DFT results

InAlO3 (No. 12) was studied in DFT (PBE), where its incompressibility equals 142 GPa.

In2AlGaSb4 (No. 121) was studied in PBE+D3(BJ), where its cell volume per atom equals 32 Å^3/atom.